First-principles data

GeHfNi [F-43m] / DFT-PBE / formation energy: -0.74 eV per atom
AgCu3I4 [P-43m] / DFT-PBEsol / formation energy: -0.29 eV per atom